Task: estimate the EAM (force field) result for Co3Pd (space group Pmmn).
Answer: G_VRH 53.97 GPa, Young's modulus (Voigt–Reuss–Hill average) 147.1 GPa, VRH Poisson's ratio 0.363, polycrystalline longitudinal sound velocity 5.093 km s⁻¹, polycrystalline shear wave velocity 2.363 km s⁻¹ and Debye characteristic temperature from elastic data 344.5 K

Q: What does DFT-HSE06 give for Cu3Li (space group Pm-3m)?
A: The G_VRH is 34.47 GPa, the Young's modulus (Voigt–Reuss–Hill average) is 90.94 GPa, the elastic constant C11 is 107.5 GPa, the elastic constant C12 is 71.82 GPa, the elastic constant C44 is 53.47 GPa and the VRH Poisson's ratio is 0.319.

Task: estimate the MACE-MPA-0 (machine-learned potential) result for BiSc3SeTe5 (space group P21/m).
Answer: G_VRH 12.37 GPa, Young's modulus (Voigt–Reuss–Hill average) 32.61 GPa, VRH Poisson's ratio 0.318, polycrystalline longitudinal sound velocity 2.864 km s⁻¹, polycrystalline shear wave velocity 1.479 km s⁻¹ and Debye characteristic temperature from elastic data 156.7 K

Q: What does rVV10 give for C16H4I4N4 (space group P-1)?
A: The G_VRH is 8.33 GPa, the Young's modulus (Voigt–Reuss–Hill average) is 21.93 GPa and the VRH Poisson's ratio is 0.317.

Task: estimate the DFT-r2SCAN result for AlO4Ta (space group Cmcm).
Answer: G_VRH 53.25 GPa, Young's modulus (Voigt–Reuss–Hill average) 136.9 GPa, VRH Poisson's ratio 0.285, polycrystalline longitudinal sound velocity 5.272 km s⁻¹ and polycrystalline shear wave velocity 2.890 km s⁻¹

Q: What does MACE-MPA-0 (machine-learned potential) give for AgAu3Ba2Mg2Zn2 (space group C2)?
A: The G_VRH is 13.20 GPa, the Young's modulus (Voigt–Reuss–Hill average) is 35.93 GPa, the VRH Poisson's ratio is 0.361, the polycrystalline longitudinal sound velocity is 2.792 km s⁻¹, the polycrystalline shear wave velocity is 1.302 km s⁻¹ and the Debye characteristic temperature from elastic data is 150.1 K.

Q: What does DFT-HSE06 give for PdSiTi (space group Pnma)?
A: The G_VRH is 97.67 GPa, the Young's modulus (Voigt–Reuss–Hill average) is 248.8 GPa, the VRH Poisson's ratio is 0.273, the polycrystalline longitudinal sound velocity is 6.722 km s⁻¹, the polycrystalline shear wave velocity is 3.754 km s⁻¹ and the Debye characteristic temperature from elastic data is 509.5 K.

Task: estimate the Stillinger-Weber (force field) result for Zn3HgS3Se (space group Amm2).
Answer: G_VRH 31.36 GPa, Young's modulus (Voigt–Reuss–Hill average) 83.84 GPa, VRH Poisson's ratio 0.337, polycrystalline longitudinal sound velocity 4.846 km s⁻¹, polycrystalline shear wave velocity 2.405 km s⁻¹ and Debye characteristic temperature from elastic data 287.2 K